DFT results

RuAg$_{4}$ (P-1) was studied in DFT-PBEsol (remark: not the ground state), where its formation energy from the elements equals 0.4 eV per atom.